Formula & Space group & System & Method & Remark & Specific surface energy [J/m²] \\
\hline
Cu2O & Aem2 & (001) surface & r2SCAN+U & - & 0.83 \\
orthorhombic NbMnCo$_{2}$ & Imm2, orthorhombic & (110)-oriented surface & r²SCAN & - & 2.53 \\
tetragonal Cd$_{2}$ZnBeS$_{4}$ & I-4, tetragonal & (001)-oriented surface & r2SCAN+rVV10 & - & 0.90 \\
trigonal TlScTeO$_{6}$ & P321, trigonal & (11-21)-oriented surface & r²SCAN & may be polar & 1.14 \\
trigonal Ti$_{9}$In$_{4}$C$_{6}$ & P3m1, trigonal & (0001)-oriented surface & r²SCAN & - & 0.59 \\
Y3MgONSe3 & P21/m & (20-3) surface & r2SCAN+rVV10 & - & 0.91 \\
trigonal TbYSb$_{2}$ & P-3m1, trigonal & (10-12)-oriented surface & r2SCAN+rVV10 & - & 1.11 \\
cubic Ga$_{8}$SbAs$_{7}$ & F-43m, cubic & (311)-oriented surface & r²SCAN & - & 0.80 \\
CaBe2As2 & Pnma & (001) surface & r2SCAN+rVV10 & - & 0.98 \\
orthorhombic Cs$_{2}$CaCl$_{4}$ & Pbam, orthorhombic & (011)-oriented surface & r²SCAN & - & 0.19 \\
monoclinic Mn(SCN)$_{2}$ & C2/m, monoclinic & (111)-oriented surface & r2SCAN+rVV10 & - & 0.20 \\
TbY3Au2As4 & P63/mmc & (10-13) surface & r²SCAN & - & 1.14 \\
monoclinic Mg$_{4}$ZnO$_{5}$ & C2/c, monoclinic & (15-2)-oriented surface & r2SCAN+rVV10 & - & 1.22 \\
Ag3SbSe2S2 & C2 & (100) surface & r2SCAN+rVV10 & - & 0.34 \\
rhombohedral RbDyS$_{2}$ & R-3m, rhombohedral & (0001)-oriented surface & r2SCAN+rVV10 & - & 0.65 \\
orthorhombic MnCo$_{3}$B$_{2}$ & Fmm2, orthorhombic & (113)-oriented surface & r²SCAN & - & 2.59 \\
NbV3O10 & P21 & (012) surface & r²SCAN & perhaps lowered by a distortion & 0.62 \\
tetragonal Nb$_{2}$WB$_{2}$ & P4/mbm, tetragonal & (111)-oriented surface & r²SCAN & - & 3.54 \\
2H-NaTaS$_{2}$ & - & (0001)-oriented surface & r²SCAN & - & 0.75 \\
orthorhombic CsVO$_{2}$Cl$_{2}$ & Pnma, orthorhombic & (100)-oriented surface & r2SCAN+rVV10 & - & 0.18 \\
monoclinic La$_{2}$Ni$_{7}$Al$_{3}$ & P2/m, monoclinic & (100)-oriented surface, nonmagnetic calculation & r²SCAN & - & 1.53 \\
orthorhombic Ta$_{3}$SiTe$_{6}$ & Pnma, orthorhombic & (010)-oriented surface & r2SCAN+rVV10 & - & 0.19 \\
cubic MnFe$_{6}$Si & Pm-3, cubic & (321)-oriented surface & r²SCAN & - & 2.17 \\
cubic ZrTaCo$_{4}$ & F-43m, cubic & (210)-oriented surface & r²SCAN & - & 2.55 \\